Compound & Symmetry & Case & measured & Theory & Remark & Result \\
\hline
tetragonal YInV$_{2}$O$_{8}$ & I$\bar{4}$, No. 82 & - & - & r2SCAN+rVV10 & doubtful & CBM effective mass 2.27 mₑ \\
GaAl4As5 & I-4 & - & - & PBEsol & without LO-TO splitting & highest phonon wavenumber at q = 0 (without LO–TO splitting) 354 1/cm \\
LaSO & Cmce & (110) surface, 8.0 Å film & - & HSE06@PBE & - & electron affinity χ 1.36 eV \\
NbAs & I41md & (100) surface, 6.9 Å film & - & PBE & - & work function φ 4.57 eV \\
cerium manganese germanide (CeMn2Ge2) & I4/mmm, tetragonal & - & - & PBEsol & doubtful & density of states within about 0.4 eV of the Fermi energy 1.478 states/eV per atom; spin polarisation near the Fermi level -1.08 % \\
orthorhombic TaVN$_{2}$ (100) surface & Imm2, No. 44 & d$_{slab}$ = 8.5 Å & - & r2SCAN+rVV10 & doubtful: it includes the strain energy of another functional's geometry & surface energy 3.80 J/m² \\
Pd2Si & P-62m & (10-10) surface, 11.2 Å film & - & PBEsol & - & density of states within about 0.2 eV of the Fermi energy 0.257 states/eV per atom \\
hexagonal Gd$_{2}$O$_{3}$ & P$\bar{3}$m1, No. 164 & - & Gd2O3 (bixbyite, Ia-3): band gap = 5.3 eV & r²SCAN & - & theoretical band gap E$_{g}$ 4.16 eV \\
C11b NbSi$_{2}$ (001) surface & - & d$_{slab}$ = 12.2 Å & NbSi2 (P6222): work function = 4.34 eV & r²SCAN & - & work function φ 4.21 eV \\
monoclinic ZrHfSi$_{2}$ (010) surface & P2$_{1}$/m, No. 11 & d$_{slab}$ = 3.8 Å & - & PBEsol & - & surface energy 2.15 J/m² \\
tetragonal LiMnPO$_{4}$ (100) surface & I$\bar{4}$, No. 82 & d$_{slab}$ = 7.2 Å & - & PET-OMat-S (machine-learned potential) & - & surface energy 0.61 J/m² \\
rock-salt YN (110) surface & Fm$\bar{3}$m, No. 225 & d$_{slab}$ = 5.2 Å & - & PBE & - & surface energy 2.50 J/m² \\
cubic AlIn$_{3}$As$_{4}$ & P$\bar{4}$3m, No. 215 & Fe-for-In substitution (Fe$_\text{In}$), 1/12 substitution & - & PBEsol & doubtful: the moment doesn't fit the electron count, so bands are partly filled on this k-mesh & cell spin magnetic moment 4.279 Bohr magnetons; largest local spin magnetic moment μ$_{spin}$ 3.090 Bohr magnetons \\
rhombohedral GaAl$_{4}$Sb$_{5}$ & R3m, No. 160 & - & - & r²SCAN & - & m$_{h}$* (harmonic average over directions) 0.165 mₑ \\
orthorhombic WVO$_{4}$ (010) surface & Cmmm, No. 65 & d$_{slab}$ = 13.7 Å & - & PBE & - & density of states within about 0.2 eV of the Fermi energy 0.485 states/eV per atom; spin polarisation near the Fermi level 48.11 %; largest local spin magnetic moment μ$_{spin}$ 1.329 Bohr magnetons \\
trigonal Ta$_{2}$Mo$_{2}$SSe$_{7}$ & P3m1, No. 156 & - & - & LDA & doubtful: it includes the strain energy of another functional's geometry & formation enthalpy -0.82 eV/atom \\